DFT results

crystal & symmetry & system & functional & density of states within about 0.4 eV of the Fermi energy [states/eV per atom] \\
\hline
MoSi2-type Ti$_{2}$Pd & #139 & platinum-on-palladium substitution (Pt$_{Pd}$), x_Pt = 11.1% & TASK & 0.601 \\
WPt$_{5}$ & #155 & neutral tungsten vacancy (V$_{W}$), 24-atom supercell & DFT-PBEsol & 0.908 \\
Ca$_{2}$VIr$_{3}$ & #194 & - & vdW-DF-cx & 0.703 \\
TaNb$_{5}$Mo$_{6}$ & #12 & - & hybrid DFT (HSE06) & 0.602 \\